First-principles data

Compound  Symmetry  Case  Functional  Result
Zr3Pd3Zn2Al  Amm2  neutral Zr vacancy (site 2 of 2), 27-atom cell  HSE06 hybrid DFT  density of states within about 0.4 eV of the Fermi level 0.557 states/eV per atom
Cd3Zn4S7  Cm  -  r2SCAN meta-GGA  lattice constant a 13.05 Å; lattice constant b 3.931 Å; lattice constant c 12.01 Å
PdBiAs  #198  (0 0 1) surface, 9.5 Å thick  r2SCAN meta-GGA  work function 4.5 eV
Sr2TeBr2  #164  (11-20) surface, 7.1 Å thick  HSE12  ionization energy 5.2 eV